DFT results

ωB97X-D3(BJ) predicts that the gas-phase reaction Mo(MeCp)(CO)(NO) + Si(NH2)(OSiH3)3 → MoH(NHSi(OSiH3)3)(MeCp)(CO)(NO) (second reactant: a molecular model of an amino group on oxide; surface modeled: silicon oxynitride) (remark: the path may end in a higher isomer of the product) has a H···N distance for the cleaved bond in the product of 3.56 Å, a product Mayer bond order for the broken hydrogen–nitrogen bond of 0.00, a Mo–H internuclear separation for the product's new bond of 1.69 Å, a Mayer's bond order for the new molybdenum-hydrogen bond in the reaction product of 0.77, a Mo–N internuclear separation for the product's new bond of 2.10 Å and a Mayer's bond order for the new molybdenum-nitrogen bond in the reaction product of 0.78.
ωB97X-D3(BJ) predicts that the transition state of the gas-phase protolysis Nb((CH3)3CN)(N(CH3)2)3 + H2O2 → Nb((CH3)3CN)(N(CH3)2)2(OOH) + HN(CH3)2 (singlet path) has a d(H–N) of the forming bond of 1.23 Å and a Mayer bond order of the developing hydrogen–nitrogen bond of 0.51.
ωB97X-D3(BJ) gives the exit-channel complex of the gas-phase protolysis Ta(N(CH$_3$)$_2$)5 + HI ⟶ Ta(N(CH$_3$)$_2$)4I + HN(CH$_3$)$_2$ (singlet) a H-N bond distance (bond that forms during the reaction) of 1.02 Å and a Mayer bond order of the new H–N bond made by the reaction of 0.93.
ωB97X-D3(BJ) predicts that the product complex of the gas-phase protolysis Ir(Me-amd)(CO)2 + CH3OH → Ir(CH3O)(CO)2 + HMe-amd (singlet; HMe-amd: N,N'-dimethylacetamidine, Me-amd: N,N'-dimethylacetamidinate) has a H-N bond distance (bond that forms during the reaction) of 1.04 Å and a Mayer bond order of the new H–N bond made by the reaction of 0.89.